GFN1-xTB (tight binding) predicts that Ga4As3P (P-43m) has a mean atomic volume of 23.6 Å^3/atom.
PBEsol predicts that SnSiS2Se2 (C2) has a mean atomic volume of 26.4 Å^3/atom.
PBEsol predicts that Ti2GeO6 (C2) has a mean atomic volume of 17.0 Å^3/atom.
PET-MAD-S 1.6 (machine-learned potential) gives Cu2ZnZrS4 (I-42m) a mean atomic volume of 19.8 Å^3/atom.